First-principles data

La8Ge5Sb (I-4), V_La× (3-fold site), 28-atom supercell, elemental reference states | DFT-PBEsol | formation energy 2.90 eV